harmonic transition-state theory on r2SCAN+rVV10//rev-vdW-DF2 predicts that the reaction H2* → 2 H* on Co/Si-terminated CoSi(100) precovered with 13.7 Si per nm² (in-plane cell area 1.17 nm²) (remark: the same calculation in rev-vdW-DF2 missed its lab check on clean surfaces' barriers; the slab's lower magnetic state isn't used) has a 200 °C forward rate constant, log10(k/s⁻¹) of 4.1, a 300 °C forward rate constant, log10(k/s⁻¹) of 5.0, a 400 °C forward rate constant, log10(k/s⁻¹) of 5.6, a log10(k_rev/s⁻¹) at 300 °C, per site at unit coverages of -0.3 and a log10 of the reactive sticking probability at 300 °C of -6.4.

r2SCAN+rVV10 predicts that a Ti atom occupying a Bi lattice site in rhombohedral Bi2Te3 has an unpaired electron count at charge +1 of 0.0, an unpaired electron count at charge 0 of 1 and a Ti site-projected magnetic moment inside the PAW augmentation sphere, defect charge 0 of 0.94 Bohr magnetons.